Computed values

the gas-phase reaction MoCp(CO)2(NO) → MoCp(CO)2 + NO
functional: PBE0-D3(BJ)
Mo-N distance to the leaving ligand in the reactant: 1.797 Å
total Wiberg-Mayer bond order to the leaving ligand: 1.52
relaxed force constant of the bond that breaks: 526 N/m
Bader charge on the leaving ligand in the reactant: -0.48 e
electronic dissociation energy to unrelaxed fragments: 364 kJ/mol

tetragonal (P42/nmc) HfO2 co-doped with 12.5 at.% Sc and 12.5 at.% Ta (cation basis), fully relaxed, single Hf24Sc4Ta4O64 SQS
functional: r²SCAN
remark: the same calculation in r2SCAN+rVV10 missed its lab check; the tetragonal cell is distorted, and is tetragonal only on average
mean static permittivity (at fixed strain): 37.5
lowest principal static permittivity (at fixed strain): 18.1
middle principal static permittivity (at fixed strain): 41.2
highest principal static permittivity (at fixed strain): 53.2